- SrP₂O₆ (Pc): DD-r2SCANH with spin-orbit coupling DD-r2SCANH minimum direct gap minus fundamental gap 0.00 eV